DFT results

[AM05] rhombohedral Mg2TiGeO6 (R3, rhombohedral), -2.4% biaxial strain in the (10-10) plane: electron effective mass = 1.37 m₀